Simulation summary

| formula | symmetry | theory | volume [Å³/atom] |
|---|---|---|---|
| ordered Ga0.8Al0.2P | I-4m2 | GGA-PBEsol | 20 |
| Nb1 Se4 W1 | C2/m | PBE+D3(BJ) | 20 |
| ordered MgGe0.5Si0.5N2 | P21 | PET-OMat-S (machine-learned potential) | 11 |
| Ba2 O12 Pb1 Sn1 Sr2 Zr2 | P-4m2 | GGA-PBEsol | 14 |